1. Ta3Nb5Si6 (space group Amm2): r²SCAN mean distance from Ta to its 10 nearest neighbours 2.788 Å